HBr2 [P-1] was studied in HSE06+D3, where its formation energy equals -0.18 eV per atom.

Within r²SCAN, Ir2SrGe2 [I4/mmm] is found to have a mean atomic volume of 19.0 Å^3/atom.

Within HSE, SnLa3Na3Ge2 [Pmc21] is found to have a calculated electronic band gap of 0.00 eV.

Pb2Cs2O5 [C2/m] was studied in r²SCAN, where its first-step weight loss due to O2 release equals 0.9 %.

Sn2ZnBaSe6 [P1] was studied in HSEsol, where its calculated minimum vertical gap between the valence and conduction bands equals 2.14 eV, its crystallographic density Dx equals 5.33 g/cm^3 and its formation energy with respect to competing phases equals 37 meV/atom.

Within GGA-PBEsol, LaCr12B6 [R-3m] is found to have a crystallographic density Dx of 6.73 g/cm^3 and a Fermi-level density of states of 0.77 per eV per atom.

Within r2SCAN+U, MoLiF4 [I41md] is found to have a crystallographic density Dx of 4.11 g/cm^3.

Within GGA-PBE, rhenium tetraboride [P63/mmc] is found to have a mean atomic volume of 8.1 Å^3/atom.

NiNaF4 [P21/c] was studied in r2SCAN+rVV10, where its formation energy equals -2.38 eV per atom.

Within GGA-PBE, GaMgLiF6 [P-31c] is found to have a formation energy of -3.00 eV per atom.

ErB3O6 [P21] was studied in GGA-PBE, where its crystallographic density Dx equals 5.71 g/cm^3.

Within r2SCAN+rVV10, Cd3Cs2Se4 [Ibam] is found to have a crystallographic density Dx of 5.31 g/cm^3, a formation energy with respect to competing phases of -49 meV/atom and a cohesive energy of the solid of 2.87 eV per atom.

K3NiO6 [C2/c] was studied in r²SCAN, where its crystallographic density Dx equals 2.41 g/cm^3, its formation energy with respect to competing phases equals 87 meV/atom and its cohesive energy of the solid equals 3.44 eV per atom.

CoSr2O4 [C2/m] was studied in r2SCAN+U, where its crystallographic density Dx equals 4.75 g/cm^3 and its formation energy with respect to competing phases equals 13 meV/atom.

Fe7LiN2 [I4/mmm] was studied in r²SCAN, where its total magnetic moment per atom equals 1.90 μ_B/atom.

Within r2SCAN+U, YUO4 [I41/amd] is found to have a mean atomic volume of 12.7 Å^3/atom.